Calculated properties

Compound & Symmetry & Method & Shortest Cu–Se distance [Å] & Shortest Cu–Te distance [Å] & Shortest Sm–Se distance [Å] & Shortest Ba–Se distance [Å] \\
\hline
BaSmCuTeSe2 & No. 63 & r2SCAN+rVV10 & 2.47 & 2.65 & 2.93 & 3.28 \\